DFT results

At the PET-MAD-S 1.6 (machine-learned potential) level, an atomically thin sheet of Mo2S3Se (ε_biax = +1% in plane) shows an E(ε) − E(0) of 2.872 meV/atom and a mean in-plane stress (σxx + σyy)/2 (negative in compression) of 1.496 N/m.
At the AM05 level, an atomically thin sheet of ReMo2S6 shows an electronic DOS in a window of about ±0.2 eV centered on the Fermi energy of 0.479 states/eV per atom.
At the GGA-PBEsol level, MoCeBa2S6 (space group P4/mmm, no. 123) shows a heat of formation of -1.42 eV atom⁻¹.
According to GGA-PBE, InGa3P4 (space group Cm, no. 8) has a heat of formation of -0.35 eV atom⁻¹.
According to PET-OMat-S (machine-learned potential), Zn6B2C3O3 (space group Pmm2, no. 25) (under 3 GPa pressure) has a cell volume per atom of 11.5 Å³ per atom.
According to optB88-vdW, Mo4Cr2NbHf (space group P4/mmm, no. 123) has a calculated E_gap of 0.00 eV.
According to GGA-PBEsol, alpha-PbCsBr3 has a conduction-band effective mass of 0.19 m_e.
At the LDA level, InFeO3 (space group P63/mmc) (+5.4% shear strain between [0001] and [11-20]) shows a magnetization M of 0.50 Bohr magnetons per atom.
According to PET-OMat-S (machine-learned potential), TiZrO4 (space group P21/m, no. 11) (under 15 GPa pressure) has a cell volume per atom of 10.2 Å³ per atom.
According to GGA-PBEsol, AlInSb2 (space group P-4m2, no. 115) ((001) in-plane biaxial strain of -1.5%) has a lowest ω_opt(Γ) (< 0 if imaginary) of 45.06 cm⁻¹.
According to GGA-PBEsol, Ge3Si3N8 (space group P-6, no. 174) (uniaxially strained by -3% along [11-20]) has a lattice constant c of 3.006 Å, a ρ_calc of 4.379 g/cm3, a nearest-neighbor distance averaged over all atoms of 1.758 Å, a minimum distance from N to its nearest neighbors of 1.722 Å, a longest N bond length in the first coordination shell of 1.853 Å and an average strain perpendicular to the loading direction of 0.866 %.
According to r²SCAN, tetragonal LaC2 has an electronic DOS in a window of about ±0.2 eV centered on the Fermi energy of 0.325 states/eV per atom and an avg. Fermi velocity vF of 7.486 10⁵ m/s.
According to GGA-PBEsol, CdMgHF3 (space group Cmcm, no. 63) (under 12 GPa pressure) has a longest H bond length in the first coordination shell of 1.706 Å and a volumetric change of -11.99 %.
At the LAK level, AlB2-type TiB2 (space group P6/mmm, no. 191) shows an electronic DOS in a window of about ±0.2 eV centered on the Fermi energy of 0.140 states/eV per atom.
At the optB86b-vdW level, ReNb2WS8 (space group P-6m2, no. 187) (remark: doubtful: it includes the strain energy of another functional's geometry) shows a heat of formation of -0.97 eV atom⁻¹.
According to rigid-ion Morse (force field), SrSc2SnO6 (space group R32) (at 8 GPa) has a cell volume per atom of 12.2 Å³ per atom.
According to PBE+D2, AgLi7O4 (space group P-43m, no. 215) (at the lattice parameters of NaLi7O4) has a directionally averaged hole effective mass (harmonic mean) of 1.737 m_e.
At the GGA-PBEsol level, Ge7Si3 (space group R3m, no. 160) shows a lattice parameter a of 3.965 Å, a lattice constant c of 48.56 Å, a ρ_calc of 4.466 g/cm3, a nearest-neighbor distance averaged over all atoms of 2.417 Å, a minimum distance from Si to its nearest neighbors of 2.402 Å and a longest Si bond length in the first coordination shell of 2.419 Å.
At the MACE-MPA-0 (machine-learned potential) level, MoTiHfN3 (space group I4mm, no. 107) shows an elastic modulus C44 of 77.46 GPa, a ν_VRH of 0.323, a longitudinal wave velocity of the polycrystalline aggregate of 6.677 km/s, a polycrystalline shear wave velocity of 3.415 km/s and a ΘD (elastic) of 516.6 K.
According to GGA-PBE, Al3Sc5N8 (space group Pm, no. 6) ((001) in-plane biaxial strain of -0.8%) has a cell volume per atom of 10.3 Å³ per atom.
At the SCAN level, CoRuSi4 (space group R-3m, no. 166) (under 10 GPa pressure) shows an electronic DOS in a window of about ±0.2 eV centered on the Fermi energy of 0.312 states/eV per atom.
At the GGA-PBEsol level, ReWS2Se2 (space group Pm, no. 6) shows an electronic DOS in a window of about ±0.4 eV centered on the Fermi energy of 0.393 states/eV per atom.
According to rSCAN, Al3InO6 (space group Pm, no. 6) has a directionally averaged hole effective mass (harmonic mean) of 2.985 m_e.
According to MACE-MPA-0 (machine-learned potential), Ge4SeTe3 (space group P4/mmm) has a Voigt–Reuss–Hill shear modulus of 31.45 GPa, a Hill-averaged Young's modulus of 78.43 GPa, an elastic modulus C11 of 92.70 GPa, an elastic modulus C12 of 56.30 GPa, an elastic modulus C13 of 5.77 GPa and an elastic modulus C33 of 143.9 GPa.
At the rev-vdW-DF2 level, WHfS4 (space group P3m1) shows a cell volume per atom of 20.0 Å³ per atom.
According to PET-OMat-S+D3(BJ) (machine-learned potential), Cd4SSeTe2 (space group R3m, no. 160) (remark: without LO-TO splitting) has a top zone-centre optical mode of 262 cm⁻¹.
At the GGA-PBE level, Ga8Co4Y (space group I4/mmm, no. 139) shows a lattice parameter a of 8.524 Å and a lattice constant c of 5.177 Å.
At the SCAN level, BaHgAsF (space group P4/nmm) shows a calculated E_gap of 0.00 eV.
According to GGA-PBE, tetragonal ZrO2 ((110) in-plane biaxial strain of -1.5%) has a lowest ω_opt(Γ) (< 0 if imaginary) of 97.68 cm⁻¹, a mean electronic dielectric constant ε∞ of 5.523 and a long-wavelength index of refraction (isotropic average) of 2.350. Measurements on ZrO2 (tetragonal, P42/nmc) find a refractive index of 2.05 (film, visible region, approximate). Measurements on unstrained ZrO2 (tetragonal, P42/nmc) find an electronic permittivity of 4.9 (orientation average).
At the PET-OMat-S (machine-learned potential) level, Ga4PAsSb2 (space group P1, no. 1) (uniaxially strained by +0.75% along [100]) shows an E(ε) − E(0) of 0.408 meV/atom and a stress along the uniaxial loading direction (positive for tension) of 0.661 GPa.
At the GGA-PBEsol level, Ti2CaBaO6 (space group P4/mmm, no. 123) ((001) in-plane biaxial strain of -0.75%) shows a calculated min. direct gap of 2.092 eV.
At the GGA-PBE level, W3Ta2 (space group Fmmm, no. 69) shows a cell volume per atom of 16.8 Å³ per atom.